When the AlAsSb (Sb content 62.5%)/HgZnTe (Hg content 31.25%) interface, strained to ZnTe (110) is calculated with HSE06 + SOC (remark: this method failed a lab check: barrier for electrons), the barrier height for electrons going from AlAs₀.₃₇₅Sb₀.₆₂₅ to Hg₀.₃₁₂₅Zn₀.₆₈₇₅Te is -0.262 eV.
When Si0.125Ge0.875/Si on Si0.5Ge0.5(001) is calculated with HSE06 + SOC, the barrier height for electrons going from Si₀.₁₂₅Ge₀.₈₇₅ to Si is -0.641 eV, the barrier height for holes going from Si₀.₁₂₅Ge₀.₈₇₅ to Si is 0.657 eV, the calculated Eg(Si₀.₁₂₅Ge₀.₈₇₅) is 0.777 eV and the calculated Eg(Si) is 0.793 eV.
When the InAs/In₀.₅Al₀.₅As₀.₅Sb₀.₅ interface, strained to InAs (001) is calculated with HSE06 + SOC, the barrier height for electrons going from InAs to In₀.₅Al₀.₅As₀.₅Sb₀.₅ is 0.887 eV, the barrier height for holes going from InAs to In₀.₅Al₀.₅As₀.₅Sb₀.₅ is -0.144 eV, the calculated Eg(InAs) is 0.300 eV and the calculated Eg(In₀.₅Al₀.₅As₀.₅Sb₀.₅) is 1.04 eV.
When the CdSTe (Te content 43.75%)/Zn₀.₃₇₅Cd₀.₆₂₅Se₀.₆₈₇₅Te₀.₃₁₂₅ interface, strained to ZnTe (110) is calculated with HSE06 + SOC, the barrier height for electrons going from CdS₀.₅₆₂₅Te₀.₄₃₇₅ to Zn₀.₃₇₅Cd₀.₆₂₅Se₀.₆₈₇₅Te₀.₃₁₂₅ is 0.0431 eV, the barrier height for holes going from CdS₀.₅₆₂₅Te₀.₄₃₇₅ to Zn₀.₃₇₅Cd₀.₆₂₅Se₀.₆₈₇₅Te₀.₃₁₂₅ is -0.0363 eV, the calculated Eg(CdS₀.₅₆₂₅Te₀.₄₃₇₅) is 1.31 eV and the calculated Eg(Zn₀.₃₇₅Cd₀.₆₂₅Se₀.₆₈₇₅Te₀.₃₁₂₅) is 1.32 eV.
We ran HSE06 + SOC on the AlGaN (Al content 18.75%)/In₀.₁₈₇₅Al₀.₃₁₂₅Ga₀.₅N interface, strained to Al₀.₁₈₇₅Ga₀.₈₁₂₅N (0001) and found that its barrier height for electrons going from Al₀.₁₈₇₅Ga₀.₈₁₂₅N to In₀.₁₈₇₅Al₀.₃₁₂₅Ga₀.₅N is -0.375 eV, its calculated Eg(Al₀.₁₈₇₅Ga₀.₈₁₂₅N) is 3.60 eV and its calculated Eg(In₀.₁₈₇₅Al₀.₃₁₂₅Ga₀.₅N) is 3.09 eV.
When the HgCdTe (Hg content 68.75%)/ZnCdTe (Zn content 25%) interface, strained to CdTe (001) is calculated with HSE06 + SOC, the barrier height for electrons going from Hg₀.₆₈₇₅Cd₀.₃₁₂₅Te to Zn₀.₂₅Cd₀.₇₅Te is 0.889 eV, the barrier height for holes going from Hg₀.₆₈₇₅Cd₀.₃₁₂₅Te to Zn₀.₂₅Cd₀.₇₅Te is 0.293 eV, the calculated Eg(Hg₀.₆₈₇₅Cd₀.₃₁₂₅Te) is 0.105 eV and the calculated Eg(Zn₀.₂₅Cd₀.₇₅Te) is 1.29 eV.
We ran a dielectric-dependent hybrid + SOC on the NaSbO₃/NaNbO₃ interface, strained to NdGaO₃ (001) (remark: this method failed a lab check: barrier for electrons) and found that its barrier height for electrons going from NaSbO₃ to NaNbO₃ is 0.606 eV.
When the ZnSe/MgSSe (Se content 81.25%) interface, strained to GaAs (110) is calculated with HSE06 + SOC, the barrier height for electrons going from ZnSe to MgS₀.₁₈₇₅Se₀.₈₁₂₅ is 0.452 eV, the barrier height for holes going from ZnSe to MgS₀.₁₈₇₅Se₀.₈₁₂₅ is 0.749 eV, the calculated Eg(ZnSe) is 2.32 eV and the calculated Eg(MgS₀.₁₈₇₅Se₀.₈₁₂₅) is 3.52 eV.
When the Al₀.₅Ga₀.₅As₀.₅P₀.₅/MgS interface, strained to GaAs (110) is calculated with HSE06 + SOC (remark: this method failed a lab check: barrier for electrons), the barrier height for electrons going from Al₀.₅Ga₀.₅As₀.₅P₀.₅ to MgS is 0.217 eV.
When the YLuO₃/KTaO₃ interface, strained to YLuO₃ (001) is calculated with a dielectric-dependent hybrid + SOC (remark: this method failed a lab check: barrier for electrons), the barrier height for electrons going from YLuO₃ to KTaO₃ is -3.00 eV.
We ran HSE06 + SOC on the SiGe (Ge content 90.625%)/Si₀.₀₆₂₅Ge₀.₈₁₂₅Sn₀.₁₂₅ interface, strained to Ge (110) and found that its barrier height for electrons going from Si₀.₀₉₃₇₅Ge₀.₉₀₆₂₅ to Si₀.₀₆₂₅Ge₀.₈₁₂₅Sn₀.₁₂₅ is -0.104 eV, its barrier height for holes going from Si₀.₀₉₃₇₅Ge₀.₉₀₆₂₅ to Si₀.₀₆₂₅Ge₀.₈₁₂₅Sn₀.₁₂₅ is -0.255 eV, its calculated Eg(Si₀.₀₉₃₇₅Ge₀.₉₀₆₂₅) is 0.749 eV and its calculated Eg(Si₀.₀₆₂₅Ge₀.₈₁₂₅Sn₀.₁₂₅) is 0.390 eV.
We ran HSE06 + SOC on the In₀.₅Al₀.₃₁₂₅Ga₀.₁₈₇₅As/GaAsSb (Sb content 12.5%) interface, strained to InP (001) and found that its barrier height for electrons going from In₀.₅Al₀.₃₁₂₅Ga₀.₁₈₇₅As to GaAs₀.₈₇₅Sb₀.₁₂₅ is -0.101 eV, its barrier height for holes going from In₀.₅Al₀.₃₁₂₅Ga₀.₁₈₇₅As to GaAs₀.₈₇₅Sb₀.₁₂₅ is -0.444 eV, its calculated Eg(In₀.₅Al₀.₃₁₂₅Ga₀.₁₈₇₅As) is 1.11 eV and its calculated Eg(GaAs₀.₈₇₅Sb₀.₁₂₅) is 0.569 eV.
We ran HSE06 + SOC on the InGaAs (In content 75%)/InAlAs (In content 75%) interface, strained to In₀.₆₂₅Al₀.₃₇₅As (001) and found that its barrier height for electrons going from In₀.₇₅Ga₀.₂₅As to In₀.₇₅Al₀.₂₅As is 0.311 eV, its barrier height for holes going from In₀.₇₅Ga₀.₂₅As to In₀.₇₅Al₀.₂₅As is 0.121 eV, its calculated Eg(In₀.₇₅Ga₀.₂₅As) is 0.435 eV and its calculated Eg(In₀.₇₅Al₀.₂₅As) is 0.866 eV.
We ran HSE06 + SOC on the ZnTe/MgSe interface, strained to GaSb (001) and found that its barrier height for electrons going from ZnTe to MgSe is -0.228 eV, its barrier height for holes going from ZnTe to MgSe is 1.63 eV, its calculated Eg(ZnTe) is 1.96 eV and its calculated Eg(MgSe) is 3.36 eV.
When In0.625Al0.25Ga0.125As/InAs0.0625P0.9375 on InP(001) is calculated with HSE06 + SOC, the barrier height for electrons going from In₀.₆₂₅Al₀.₂₅Ga₀.₁₂₅As to InAs₀.₀₆₂₅P₀.₉₃₇₅ is 0.0866 eV, the barrier height for holes going from In₀.₆₂₅Al₀.₂₅Ga₀.₁₂₅As to InAs₀.₀₆₂₅P₀.₉₃₇₅ is 0.299 eV, the calculated Eg(In₀.₆₂₅Al₀.₂₅Ga₀.₁₂₅As) is 0.924 eV and the calculated Eg(InAs₀.₀₆₂₅P₀.₉₃₇₅) is 1.31 eV.
When the PbTiO₃/CaHfO₃ interface, strained to LaAl₀.₂₅Sc₀.₇₅O₃ (001) is calculated with a dielectric-dependent hybrid + SOC (remark: this method failed a lab check: barrier for electrons), the barrier height for electrons going from PbTiO₃ to CaHfO₃ is 2.85 eV.
We ran HSE06 + SOC on the ZnCdSe (Zn content 50%)/Cd₀.₃₁₂₅Mg₀.₆₈₇₅S₀.₄₃₇₅Se₀.₅₆₂₅ interface, strained to Zn₀.₆₂₅Cd₀.₃₇₅Se (001) and found that its barrier height for electrons going from Zn₀.₅Cd₀.₅Se to Cd₀.₃₁₂₅Mg₀.₆₈₇₅S₀.₄₃₇₅Se₀.₅₆₂₅ is 0.495 eV, its barrier height for holes going from Zn₀.₅Cd₀.₅Se to Cd₀.₃₁₂₅Mg₀.₆₈₇₅S₀.₄₃₇₅Se₀.₅₆₂₅ is 0.728 eV, its calculated Eg(Zn₀.₅Cd₀.₅Se) is 1.74 eV and its calculated Eg(Cd₀.₃₁₂₅Mg₀.₆₈₇₅S₀.₄₃₇₅Se₀.₅₆₂₅) is 2.97 eV.
We ran HSE06 + SOC on the In₀.₂₅Ga₀.₇₅As₀.₇₅Sb₀.₂₅/Al₀.₅Ga₀.₅As₀.₄₃₇₅Sb₀.₅₆₂₅ interface, strained to InP (001) and found that its barrier height for electrons going from In₀.₂₅Ga₀.₇₅As₀.₇₅Sb₀.₂₅ to Al₀.₅Ga₀.₅As₀.₄₃₇₅Sb₀.₅₆₂₅ is 0.796 eV, its barrier height for holes going from In₀.₂₅Ga₀.₇₅As₀.₇₅Sb₀.₂₅ to Al₀.₅Ga₀.₅As₀.₄₃₇₅Sb₀.₅₆₂₅ is 0.0575 eV, its calculated Eg(In₀.₂₅Ga₀.₇₅As₀.₇₅Sb₀.₂₅) is 0.534 eV and its calculated Eg(Al₀.₅Ga₀.₅As₀.₄₃₇₅Sb₀.₅₆₂₅) is 1.39 eV.
We ran HSE06 + SOC on the SiGe (Ge content 37.5%)/SiGe (Ge content 6.25%) interface, strained to Si (001) and found that its barrier height for electrons going from Si₀.₆₂₅Ge₀.₃₇₅ to Si₀.₉₃₇₅Ge₀.₀₆₂₅ is -0.109 eV, its barrier height for holes going from Si₀.₆₂₅Ge₀.₃₇₅ to Si₀.₉₃₇₅Ge₀.₀₆₂₅ is 0.326 eV, its calculated Eg(Si₀.₆₂₅Ge₀.₃₇₅) is 0.856 eV and its calculated Eg(Si₀.₉₃₇₅Ge₀.₀₆₂₅) is 1.07 eV.
When the In₀.₅Al₀.₁₈₇₅Ga₀.₃₁₂₅As/Al₀.₀₆₂₅Ga₀.₉₃₇₅As₀.₁₂₅Sb₀.₈₇₅ interface, strained to InP (001) is calculated with HSE06 + SOC, the barrier height for electrons going from In₀.₅Al₀.₁₈₇₅Ga₀.₃₁₂₅As to Al₀.₀₆₂₅Ga₀.₉₃₇₅As₀.₁₂₅Sb₀.₈₇₅ is 0.622 eV, the barrier height for holes going from In₀.₅Al₀.₁₈₇₅Ga₀.₃₁₂₅As to Al₀.₀₆₂₅Ga₀.₉₃₇₅As₀.₁₂₅Sb₀.₈₇₅ is -0.810 eV, the calculated Eg(In₀.₅Al₀.₁₈₇₅Ga₀.₃₁₂₅As) is 0.931 eV and the calculated Eg(Al₀.₀₆₂₅Ga₀.₉₃₇₅As₀.₁₂₅Sb₀.₈₇₅) is 0.743 eV.
When InAs0.9375Sb0.0625/In0.5Al0.5As0.9375Sb0.0625 on GaSb(001) is calculated with HSE06 + SOC, the barrier height for electrons going from InAs₀.₉₃₇₅Sb₀.₀₆₂₅ to In₀.₅Al₀.₅As₀.₉₃₇₅Sb₀.₀₆₂₅ is 0.579 eV, the barrier height for holes going from InAs₀.₉₃₇₅Sb₀.₀₆₂₅ to In₀.₅Al₀.₅As₀.₉₃₇₅Sb₀.₀₆₂₅ is 0.0972 eV, the calculated Eg(InAs₀.₉₃₇₅Sb₀.₀₆₂₅) is 0.208 eV and the calculated Eg(In₀.₅Al₀.₅As₀.₉₃₇₅Sb₀.₀₆₂₅) is 0.884 eV.
When the GaN/AlGaN (Al content 56.25%) interface, strained to AlN (0001) is calculated with HSE06 + SOC, the barrier height for electrons going from GaN to Al₀.₅₆₂₅Ga₀.₄₃₇₅N is 0.689 eV, the calculated Eg(GaN) is 3.32 eV and the calculated Eg(Al₀.₅₆₂₅Ga₀.₄₃₇₅N) is 4.54 eV.
When the InGaAs (In content 68.75%)/In₀.₂₅Al₀.₇₅As₀.₄₃₇₅Sb₀.₅₆₂₅ interface, strained to In₀.₇₅Al₀.₂₅As (001) is calculated with HSE06 + SOC, the barrier height for electrons going from In₀.₆₈₇₅Ga₀.₃₁₂₅As to In₀.₂₅Al₀.₇₅As₀.₄₃₇₅Sb₀.₅₆₂₅ is 1.21 eV, the barrier height for holes going from In₀.₆₈₇₅Ga₀.₃₁₂₅As to In₀.₂₅Al₀.₇₅As₀.₄₃₇₅Sb₀.₅₆₂₅ is -0.128 eV, the calculated Eg(In₀.₆₈₇₅Ga₀.₃₁₂₅As) is 0.405 eV and the calculated Eg(In₀.₂₅Al₀.₇₅As₀.₄₃₇₅Sb₀.₅₆₂₅) is 1.49 eV.
When the InGaAs (In content 31.25%)/In₀.₆₂₅Ga₀.₃₇₅As₀.₅P₀.₅ interface, strained to In₀.₂₅Al₀.₇₅As (001) is calculated with HSE06 + SOC, the barrier height for electrons going from In₀.₃₁₂₅Ga₀.₆₈₇₅As to In₀.₆₂₅Ga₀.₃₇₅As₀.₅P₀.₅ is 0.127 eV, the barrier height for holes going from In₀.₃₁₂₅Ga₀.₆₈₇₅As to In₀.₆₂₅Ga₀.₃₇₅As₀.₅P₀.₅ is 0.187 eV, the calculated Eg(In₀.₃₁₂₅Ga₀.₆₈₇₅As) is 0.801 eV and the calculated Eg(In₀.₆₂₅Ga₀.₃₇₅As₀.₅P₀.₅) is 1.12 eV.
We ran a dielectric-dependent hybrid + SOC on the La₀.₅Bi₀.₅Al₀.₇₅Sc₀.₂₅O₃/NaSbO₃ interface, strained to PbTiO₃ (001) (remark: this method failed a lab check: barrier for electrons) and found that its barrier height for electrons going from La₀.₅Bi₀.₅Al₀.₇₅Sc₀.₂₅O₃ to NaSbO₃ is -2.15 eV.
We ran HSE06 + SOC on the In₀.₅Al₀.₁₈₇₅Ga₀.₃₁₂₅As/In₀.₈₇₅Ga₀.₁₂₅As₀.₁₂₅P₀.₈₇₅ interface, strained to InP (001) and found that its barrier height for electrons going from In₀.₅Al₀.₁₈₇₅Ga₀.₃₁₂₅As to In₀.₈₇₅Ga₀.₁₂₅As₀.₁₂₅P₀.₈₇₅ is 0.0602 eV, its barrier height for holes going from In₀.₅Al₀.₁₈₇₅Ga₀.₃₁₂₅As to In₀.₈₇₅Ga₀.₁₂₅As₀.₁₂₅P₀.₈₇₅ is 0.248 eV, its calculated Eg(In₀.₅Al₀.₁₈₇₅Ga₀.₃₁₂₅As) is 0.931 eV and its calculated Eg(In₀.₈₇₅Ga₀.₁₂₅As₀.₁₂₅P₀.₈₇₅) is 1.24 eV.
We ran HSE06 + SOC on the InGaAs (In content 87.5%)/In₀.₃₁₂₅Al₀.₆₈₇₅As₀.₈₁₂₅Sb₀.₁₈₇₅ interface, strained to InAs (001) and found that its barrier height for electrons going from In₀.₈₇₅Ga₀.₁₂₅As to In₀.₃₁₂₅Al₀.₆₈₇₅As₀.₈₁₂₅Sb₀.₁₈₇₅ is 0.875 eV, its barrier height for holes going from In₀.₈₇₅Ga₀.₁₂₅As to In₀.₃₁₂₅Al₀.₆₈₇₅As₀.₈₁₂₅Sb₀.₁₈₇₅ is 0.0163 eV, its calculated Eg(In₀.₈₇₅Ga₀.₁₂₅As) is 0.256 eV and its calculated Eg(In₀.₃₁₂₅Al₀.₆₈₇₅As₀.₈₁₂₅Sb₀.₁₈₇₅) is 1.15 eV.
We ran HSE06 + SOC on the GaAsSb (Sb content 50%)/In₀.₀₆₂₅Al₀.₉₃₇₅As₀.₄₃₇₅Sb₀.₅₆₂₅ interface, strained to InP (001) and found that its barrier height for electrons going from GaAs₀.₅Sb₀.₅ to In₀.₀₆₂₅Al₀.₉₃₇₅As₀.₄₃₇₅Sb₀.₅₆₂₅ is 0.402 eV, its barrier height for holes going from GaAs₀.₅Sb₀.₅ to In₀.₀₆₂₅Al₀.₉₃₇₅As₀.₄₃₇₅Sb₀.₅₆₂₅ is 0.325 eV, its calculated Eg(GaAs₀.₅Sb₀.₅) is 0.741 eV and its calculated Eg(In₀.₀₆₂₅Al₀.₉₃₇₅As₀.₄₃₇₅Sb₀.₅₆₂₅) is 1.47 eV.
When the InGaAs (In content 87.5%)/Al₀.₆₈₇₅Ga₀.₃₁₂₅As₀.₆₈₇₅Sb₀.₃₁₂₅ interface, strained to In₀.₃₇₅Al₀.₆₂₅As (001) is calculated with HSE06 + SOC, the barrier height for electrons going from In₀.₈₇₅Ga₀.₁₂₅As to Al₀.₆₈₇₅Ga₀.₃₁₂₅As₀.₆₈₇₅Sb₀.₃₁₂₅ is 1.04 eV, the barrier height for holes going from In₀.₈₇₅Ga₀.₁₂₅As to Al₀.₆₈₇₅Ga₀.₃₁₂₅As₀.₆₈₇₅Sb₀.₃₁₂₅ is 0.180 eV, the calculated Eg(In₀.₈₇₅Ga₀.₁₂₅As) is 0.376 eV and the calculated Eg(Al₀.₆₈₇₅Ga₀.₃₁₂₅As₀.₆₈₇₅Sb₀.₃₁₂₅) is 1.60 eV.
When the SiGe (Ge content 50%)/SiGe (Ge content 84.375%) interface, strained to Si₀.₅Ge₀.₅ (001) is calculated with HSE06 + SOC, the barrier height for electrons going from Si₀.₅Ge₀.₅ to Si₀.₁₅₆₂₅Ge₀.₈₄₃₇₅ is 0.188 eV, the barrier height for holes going from Si₀.₅Ge₀.₅ to Si₀.₁₅₆₂₅Ge₀.₈₄₃₇₅ is -0.361 eV, the calculated Eg(Si₀.₅Ge₀.₅) is 0.968 eV and the calculated Eg(Si₀.₁₅₆₂₅Ge₀.₈₄₃₇₅) is 0.794 eV.
We ran HSE06 + SOC on the In₀.₃₁₂₅Ga₀.₆₈₇₅As₀.₃₇₅Sb₀.₆₂₅/In₀.₅₆₂₅Al₀.₄₃₇₅As₀.₁₂₅Sb₀.₈₇₅ interface, strained to InAs (001) and found that its barrier height for electrons going from In₀.₃₁₂₅Ga₀.₆₈₇₅As₀.₃₇₅Sb₀.₆₂₅ to In₀.₅₆₂₅Al₀.₄₃₇₅As₀.₁₂₅Sb₀.₈₇₅ is 0.637 eV, its barrier height for holes going from In₀.₃₁₂₅Ga₀.₆₈₇₅As₀.₃₇₅Sb₀.₆₂₅ to In₀.₅₆₂₅Al₀.₄₃₇₅As₀.₁₂₅Sb₀.₈₇₅ is -0.0549 eV, its calculated Eg(In₀.₃₁₂₅Ga₀.₆₈₇₅As₀.₃₇₅Sb₀.₆₂₅) is 0.308 eV and its calculated Eg(In₀.₅₆₂₅Al₀.₄₃₇₅As₀.₁₂₅Sb₀.₈₇₅) is 0.890 eV.
When the InGaAs (In content 56.25%)/In₀.₂₅Al₀.₇₅As₀.₅₆₂₅Sb₀.₄₃₇₅ interface, strained to In₀.₆₂₅Al₀.₃₇₅As (001) is calculated with HSE06 + SOC, the barrier height for electrons going from In₀.₅₆₂₅Ga₀.₄₃₇₅As to In₀.₂₅Al₀.₇₅As₀.₅₆₂₅Sb₀.₄₃₇₅ is 1.04 eV, the barrier height for holes going from In₀.₅₆₂₅Ga₀.₄₃₇₅As to In₀.₂₅Al₀.₇₅As₀.₅₆₂₅Sb₀.₄₃₇₅ is -0.0494 eV, the calculated Eg(In₀.₅₆₂₅Ga₀.₄₃₇₅As) is 0.540 eV and the calculated Eg(In₀.₂₅Al₀.₇₅As₀.₅₆₂₅Sb₀.₄₃₇₅) is 1.53 eV.